Computed values

Compound; Symmetry; Case; Theory; Result
Zr2NbMoS8; Imm2, No. 44; neutral missing sulfur atom (site 1 of 4), 24 atoms/cell; rVV10; density of states within about 0.4 eV of the Fermi level 0.476 states/eV per atom
GdRu2Si2; I4/mmm; Ga substituting for Si, 10% Ga; TASK; "density of states within about 0.4 eV of the Fermi level 0.437 states/eV per atom; spin polarisation near the Fermi level -3.39 %; net spin moment of the cell 36.94 μB; largest spin moment on one atom 6.847 μB"
La2RhSi3; P6/mmm, No. 191; aluminum dopant on a silicon site, sublattice concentration 1/12; optB88-vdW; density of states within about 0.4 eV of the Fermi level 0.499 states/eV per atom
Ag5Al3; P-4m2, No. 115; gallium dopant on an aluminum site (next to 8 Ag and 4 Al), sublattice concentration 1/12; DFT (r2SCAN); density of states within about 0.4 eV of the Fermi level 0.257 states/eV per atom